DFT results

r2SCAN run on cubic Mo [Im-3m], interstitial-substitutional N-P pair (P on the Mo site), 108-site supercell, pair separation 3.52 Å, 2 common host neighbors, N coordinated by 6 Mo (remark: not checked against measurements; the interaction reaches far, so further shells and periodic images may matter) finished: E_bind (> 0 attractive, < 0 repulsive) = 0.128 eV
ωB97M-V//r2SCAN+rVV10 run on GaF3(01-12) (5-fold-coordinated site), reaction Ga(SCH3)3* → Ga vacancy + Ga(SCH3)3(g) at a top Ga atom (originally bonded to 5 F), 2.01 nm² supercell (remark: not checked against measurements; a state may be metastable) finished: energy to desorb the etch product = 3.61 eV
r2SCAN run on NiSi [Pnma], As-H pair (As on Si's site and interstitial H), MnP type structure, 96-site supercell, 3.39 Å apart, sharing no host neighbours, H beside 3 Ni and 2 Si (remark: not checked against measurements) finished: E_bind (> 0 attractive, < 0 repulsive) = -0.021 eV
HISS run on tetragonal HfSiO4 [I4_1/amd], Hf-site Co (Co_Hf), total magnetic moment 5 μB for q = 0 and 4 μB for q = -1 (remark: this method missed its lab check) finished: (−/0) charge transition level above the VBM = 1.40 eV, (−/0) charge transition level below the CBM = 6.81 eV
PBEsol on r2SCAN geometries run on HfO2(-111) (monoclinic), bare slab with 0.8 HF per nm² added, recoil ejection of Hf from the surface, kick along the outward normal to Hf, 6 Hf-O and 1 Hf-F bonds to the surface, 1.71 Å below the highest atom, 1.31 nm² cell at 0 K (remark: not checked against measurements) finished: unrelaxed removal energy of neutral Hf (all atoms fixed) = 25.88 eV
HSE06-D3(BJ)//r2SCAN+rVV10 run on (0001) surface of fluorinated α-Al2O3, 10.2 F atoms/nm², reaction Al(CH3COO)3* → Al vacancy + Al(CH3COO)3(g) at a top Al atom (originally bonded to 3 F and 3 O), 1.37 nm² cell of a rebuilt version of the surface (remark: not checked against measurements; the surface has many rebuilt forms, and lower ones may exist) finished: energy to desorb the etch product = 6.07 eV
r2SCAN run on non-crystalline In-Zn oxide of metal composition In:Zn = 1:3, In atom (bonded to 5 O; 2.83 Å from the defect) at interstitial H (charge +1; as a hydroxyl; nearest metals Zn at 2.3 Å, In at 2.5 Å, In at 2.5 Å, In at 2.7 Å and In at 2.8 Å) (remark: not checked against measurements; a learned potential made the glass; without the cell's charged background, about 0.2 eV higher per unit of positive charge; with the core hole its sign may differ) finished: initial-state In 1s binding energy relative to the average for indium in the defect-free film = 0.51 eV, change in the atom's initial-state In 1s binding energy on introducing the defect = 0.10 eV
HSE06 run on vacant N site near the boundary between Al2O3 and Al0.25Ga0.75N(0001), 6.1 Å inside Al0.25Ga0.75N from its N-polar (000-1) interface with Al2O3 (interface 2), bonded to 4 Ga (remark: one site in one model; a metastable level; this method missed its lab check; includes rebonding) finished: vertical trap level above EV of Al0.25Ga0.75N, charge state +1 → 0 = 4.27 eV, relaxation energy after the vertical transition from charge +1 to 0 = 0.87 eV, vertical trap level above EV of Al0.25Ga0.75N, charge state 0 → +1 = 2.38 eV, relaxation energy after the vertical transition from charge 0 to +1 = 1.02 eV, total mass-weighted displacement, +1/0 = 7.2 amu^½ Å